First-principles data

Crystal & Space group & Case & Method & Result & lab value \\
\hline
red copper oxide & Pn-3m, no. 224 & - & BEEF-vdW & hole mass (harmonic mean over directions) 0.570 m_e & hole mass 0.7 m_e \\
TiMo$_{2}$S$_{6}$ & P-31m, no. 162 & in the unit cell of TiSn$_{2}$S$_{6}$ & rev-vdW-DF2 & density of states within about 0.2 eV of the Fermi level 0.975 states/eV per atom; spin polarisation near the Fermi level -18.06 %; largest spin moment on one atom 0.423 μB & - \\